Computed values

r²SCAN gives cesium hydrosulfide [Pmc2₁, orthorhombic] a total magnetic moment per atom of 0.00 μ_B/atom. HSE predicts that Ag₃K₃P₂ [R3̄m, rhombohedral] has a total magnetic moment per atom of 0.00 μ_B/atom. r²SCAN predicts that Al₃Mg₁₄Ba₂ [R3̄m, rhombohedral] has a total magnetic moment per atom of 0.00 μ_B/atom. GGA-PBE gives Ca₂BN₅ [R3̄m, rhombohedral] a total magnetic moment per atom of 0.00 μ_B/atom.